{"formula": "C1 Ge2 Si2 Ta1", "sg": "P3m1", "xc": "PET-OMat-S (machine-learned potential)", "elastic stiffness coefficient c44 [GPa]": 36.11}